Calculated properties

compound, symmetry, case, method, remark, calculated energy band gap [eV]
YScAlN3, P3m1, -1.2% uniaxial strain parallel to [1-100], LDA, doubtful: the gap is so narrow that the bands may be crossed or inverted, 0.14
Bi3SbTe6, -, "ultrathin sheet, biaxially strained in plane by -1.2%", HSE06, "doubtful: the step to a band edge, which was taken from another method's bands, may not hold here", 1.36